Simulation summary

r²SCAN+rVV10 and r²SCAN predicts that BaGeSe2 (Pmc2_1) (remark: signs depend on the cell's orientation) has a piezoelectric charge constant (d15) of -11.3 pC/N, a piezoelectric charge constant (d24) of -4.4 pC/N, a piezoelectric charge constant (d31) of -0.1 pC/N, a piezoelectric charge constant (d32) of -1.9 pC/N and a piezoelectric charge constant (d33) of -1.0 pC/N.
r²SCAN+U and HSE06 predicts that BiCrTiO6 (P4_2nm) (remark: signs depend on the cell's orientation) has a piezoelectric charge constant (d15) of -8.2 pC/N, a piezoelectric charge constant (d31) of -2.0 pC/N and a piezoelectric charge constant (d33) of 2.0 pC/N.
r²SCAN+rVV10 and r²SCAN predicts that Ga3AsSe3 (Cm) (remark: signs depend on the cell's orientation) has a piezoelectric charge constant (d31) of 0.6 pC/N, a piezoelectric charge constant (d32) of 1.2 pC/N, a piezoelectric charge constant (d33) of -0.3 pC/N and a piezoelectric charge constant (d35) of -1.2 pC/N.
r²SCAN gives Sm3Si6N11 (P4bm) (remark: signs depend on the cell's orientation) a piezoelectric charge constant (d15) of -6.5 pC/N, a piezoelectric charge constant (d31) of -0.3 pC/N and a piezoelectric charge constant (d33) of -4.7 pC/N.
r²SCAN+U and HSE06 predicts that MnIn2HfO6 (R3) (remark: signs depend on the cell's orientation) has a piezoelectric charge constant (d11) of -1.9 pC/N, a piezoelectric charge constant (d14) of 5.6 pC/N, a piezoelectric charge constant (d15) of -5.7 pC/N, a piezoelectric charge constant (d22) of -1.1 pC/N, a piezoelectric charge constant (d31) of 0.5 pC/N and a piezoelectric charge constant (d33) of -3.0 pC/N.
r²SCAN+rVV10 and r²SCAN gives CuIn3P2Te2 (P-4m2) (remark: signs depend on the cell's orientation) a piezoelectric charge constant (d15) of 0.4 pC/N and a piezoelectric charge constant (d31) of 0.0 pC/N.
r²SCAN+rVV10 and r²SCAN gives wurtz-stannite AgCd2GaSe4 (Pmn2_1) (remark: signs depend on the cell's orientation) a piezoelectric charge constant (d15) of 10.7 pC/N, a piezoelectric charge constant (d24) of 10.9 pC/N, a piezoelectric charge constant (d31) of 3.2 pC/N, a piezoelectric charge constant (d32) of 4.2 pC/N and a piezoelectric charge constant (d33) of -6.4 pC/N.
r²SCAN and PBEsol+U gives Mg2RuO4 (P4_122) (remark: signs depend on the cell's orientation) a piezoelectric charge constant (d14) of 0.3 pC/N.
r²SCAN+U and HSE06 predicts that BaLaMnNbO6 (P1) (remark: signs depend on the cell's orientation) has a piezoelectric charge constant (d31) of 3.1 pC/N, a piezoelectric charge constant (d32) of -1.2 pC/N, a piezoelectric charge constant (d33) of -6.9 pC/N, a piezoelectric charge constant (d34) of 10.2 pC/N, a piezoelectric charge constant (d35) of 1.1 pC/N and a piezoelectric charge constant (d36) of 1.4 pC/N.
r²SCAN gives Cu2InAlS4 (I-4) (remark: signs depend on the cell's orientation) a piezoelectric charge constant (d14) of -4.9 pC/N, a piezoelectric charge constant (d15) of 0.3 pC/N, a piezoelectric charge constant (d31) of -0.3 pC/N and a piezoelectric charge constant (d36) of -6.0 pC/N.
r²SCAN predicts that NaMg3Al6Si6O18(BO3)3(OH)4 (R3m) (remark: signs depend on the cell's orientation) has a piezoelectric charge constant (d15) of -4.4 pC/N, a piezoelectric charge constant (d22) of 0.2 pC/N, a piezoelectric charge constant (d31) of -0.4 pC/N and a piezoelectric charge constant (d33) of -1.5 pC/N.
r²SCAN gives ZnGa2TeS3 (P1) (remark: signs depend on the cell's orientation) a piezoelectric charge constant (d11) of 1.2 pC/N, a piezoelectric charge constant (d12) of 0.2 pC/N, a piezoelectric charge constant (d13) of -0.5 pC/N, a piezoelectric charge constant (d14) of -1.3 pC/N, a piezoelectric charge constant (d15) of -1.6 pC/N and a piezoelectric charge constant (d16) of 0.7 pC/N.
r²SCAN+rVV10 and r²SCAN gives ZnBeTe2 (P-4m2) (remark: signs depend on the cell's orientation) a piezoelectric charge constant (d15) of 2.9 pC/N and a piezoelectric charge constant (d31) of 1.1 pC/N.
r²SCAN+rVV10 and r²SCAN predicts that CdZn2Se3 (Cc) (remark: signs depend on the cell's orientation) has a piezoelectric charge constant (d31) of -1.2 pC/N, a piezoelectric charge constant (d32) of -0.9 pC/N, a piezoelectric charge constant (d33) of 2.3 pC/N and a piezoelectric charge constant (d35) of 0.3 pC/N.
r²SCAN+rVV10 and r²SCAN gives BaAgAuSnSe4 (C2) (remark: signs depend on the cell's orientation) a piezoelectric charge constant (d14) of 17.7 pC/N, a piezoelectric charge constant (d16) of 21.7 pC/N, a piezoelectric charge constant (d21) of 4.7 pC/N, a piezoelectric charge constant (d22) of -4.1 pC/N, a piezoelectric charge constant (d23) of 0.6 pC/N and a piezoelectric charge constant (d25) of 8.1 pC/N.
r²SCAN predicts that BaSi7P10 (P1) (remark: signs depend on the cell's orientation) has a piezoelectric charge constant (d21) of 0.1 pC/N, a piezoelectric charge constant (d22) of 0.9 pC/N, a piezoelectric charge constant (d23) of -0.6 pC/N, a piezoelectric charge constant (d24) of 0.5 pC/N, a piezoelectric charge constant (d25) of -0.5 pC/N and a piezoelectric charge constant (d26) of 2.4 pC/N.